Calculated properties

DD-r2SCAN run on polar orthorhombic hafnium(IV) oxide in Pca21, complex formed by a carbon-on-oxygen substitution and a strontium-on-hafnium substitution, lowest-energy configuration for each charge state (remark: not checked against measurements) finished: algebraically smallest eigenvalue of P_ij, the elastic dipole tensor, in the 0 charge state (positive if the crystal expands) = 13.9 eV, P_2 (q = 0), elastic dipole tensor eigenvalue with P_1 ≤ P_2 ≤ P_3 (positive for expansion) = 19.1 eV, elastic dipole tensor, max. principal value (q = 0, > 0 for expansion) = 28.3 eV